{"formula": "β-Si3N4(0001) with NH2 and NH coverages of 6.0 and 6.0 nm⁻²", "case": "etch step (*N)2TiF2 + HCl(g) → (*N)TiClF2 + *NH (HCl breaking the Ti-N back bond; once the site has reacted with 1 HF; Ti in place of the reacting Si atom; the site also has a dative bond to *NH2), computational cell spanning 1.50 nm² in the surface plane", "xc": "r2SCAN+rVV10", "newly formed Ti–Cl bond distance in the product state [Å]": 2.28, "newly formed N–H bond distance in the product state [Å]": 1.02}